DFT results

RPBE gives an Ir3Ru4(0001) slab (P63/m) an energy of nitrogen adsorption with the revised Perdew–Burke–Ernzerhof (RPBE) functional of -0.69 eV.
r²SCAN predicts that Ga3Sc10Sb3 (Amm2) has an elastic shear modulus of 59 GPa and a Young's modulus E of 142 GPa.